Computed values

The (110) surface of AuBe5-type ZrNi5 (F-43m) (ending in half a plane of Ni over ZrNi3) was studied in r²SCAN, where its directionally averaged tensile surface stress equals 1.9 N/m.

Ba₂PdPtIn₄(010) (Amm2) (top layer Ba₂PdPtIn₄, then Ba₂PdPtIn₄) was studied in r²SCAN, where its directionally averaged tensile surface stress equals 0.7 N/m.